First-principles data

At the r²SCAN on r²SCAN+rVV10 geometries level, a Co atom (in C11H10Co2O5; bonded to 4 C and Co, and to O of the surface) of the adsorbed product of the step CCTBA → CO* + C11H10Co2O5* (CCTBA dissociates at its Co-C bond) on bare α-Al2O3(0001) (coverage 0.73 per nm²) (remark: the product may have lower forms) shows a Q_Bader of Co (ground state) of 0.72 e, an atoms-in-molecules (AIM) charge on Co with the core vacancy present and its charge counted of 0.56 e and a Bader electrons gained by the adsorbate upon core-hole creation (overestimates the charge transfer) of 0.19.

At the r²SCAN on r²SCAN+rVV10 geometries level, a surface Co atom (bonded to 7 Si, and to In of the adsorbate; 0.6 Å below the adsorbate-free surface's top heavy atom) beside intact adsorbed InMe3 on clean CoSi2(111) surface with Si–Co–Si trilayer termination (coverage 0.91 × 10¹⁴ cm⁻²) (remark: at best metastable, as a reacted form is lower) shows a Q_Bader of Co (ground state) of -1.18 e and an atoms-in-molecules (AIM) charge on Co with the core vacancy present and its charge counted of -0.87 e.

According to DFT (r2SCAN), an Co atom dissolved interstitially in amorphous La2O3 (charge state +3, ground-state site in each structural model, averaged over models) (remark: a learned potential made the glass; charge or spin leaves the guest in some cells; an electronic state is unsure) has a q_Bader(Co) of 1.29 e and a N↑ − N↓ of 3.3 μ_B.

At the DFT (r2SCAN) level, an Co atom dissolved interstitially in amorphous AlN (charge state +1, averaged over cells) (remark: a learned potential made the glass; a saddle is unconfirmed) shows a Bader charge of cobalt (Co) at the saddle point of the diffusion hop of 0.23 e, a total spin magnetic moment at the top of the migration barrier of 2 μ_B, a nearest-neighbor distance of Co at the transition state of migration of 1.87 angstrom and a strain energy of the glass at the transition state of migration of 2.20 eV.

According to DFT (r2SCAN), Co migration by the vacancy mechanism in ZrSi2 [Cmcm] (on Zr's site, paired with a vacancy of Zr, axes c < a < b) has a Q_Bader(Co), lowest-energy state of -1.20 e, a magnetic moment of Co in the lowest-energy state of 0 μ_B, a defect-induced volume change upon relaxation, lowest-energy state of -8.2 Å3 and a shortest Co-Si distance in the lowest-energy state of 2.19 angstrom.

According to DFT (r2SCAN), a cobalt atom occupying a rhodium lattice site in rhodium aluminide [Pm-3m] has a Co Bader charge of -1.30 e, a Co site moment, m(Co) of 1.16 μ_B, a relaxation volume of -2.5 Å3, a d_min(Co-Al) of 2.53 angstrom and a d_min(Co-Rh) of 2.98 angstrom.

At the DFT (r2SCAN) level, a single Co impurity atom in densified SiO2 glass (charge state 0, ground-state site in each structural model, averaged over models) (remark: the glass is a bond-switching model) shows a q_Bader(Co) of 0.91 e and a N↑ − N↓ of 3 μ_B.

At the r²SCAN on r²SCAN+rVV10 geometries level, a surface Co atom (bonded to 9 Co, and to N of the adsorbate; 0.2 Å above the adsorbate-free surface's top heavy atom) beside intact adsorbed HNMe2 on bare Co(0001) surface (coverage 1.19 × 10¹⁴ cm⁻²) shows a Q_Bader of Co (ground state) of 0.15 e, an atoms-in-molecules (AIM) charge on Co with the core vacancy present and its charge counted of 0.04 e, a ground-state local spin moment of Co of 1.83 μ_B and a μ_spin(Co) with the core hole of 0.56 μ_B.

According to DFT (r2SCAN), Co migration by the vacancy mechanism in IrSi [Pnma] (on Si's site, paired with a vacancy of Si, axes b < a < c) has a QTAIM (Bader) net atomic charge of Co at the saddle point of 0.32 e, a Co magnetic moment at the saddle point of 1.88 μ_B, a relaxation volume at the saddle point of -1.6 Å3, a shortest Co–Si separation in the transition-state geometry of 2.23 angstrom and a shortest Co–Ir separation in the transition-state geometry of 2.52 angstrom.

According to DFT (r2SCAN), a cobalt atom occupying a nitrogen lattice site in ditungsten nitride [I41/amd] has a Co Bader charge of -0.92 e, a Co site moment, m(Co) of 0 μ_B, a relaxation volume of 10.8 Å3, a d_min(Co-W) of 2.16 angstrom and a d_min(Co-N) of 2.80 angstrom.

According to DFT (r2SCAN), an Co atom dissolved interstitially in amorphous ZrO2 (charge state +2, ground-state site in each structural model, averaged over models) (remark: a learned potential made the glass) has a q_Bader(Co) of 1.34 e and a N↑ − N↓ of 3 μ_B.

At the DFT (r2SCAN) level, an Co atom dissolved interstitially in amorphous HfAl2O5 (charge state +3, ground-state site in each structural model, averaged over models) (remark: a learned potential made the glass) shows a q_Bader(Co) of 1.60 e and a N↑ − N↓ of 4 μ_B.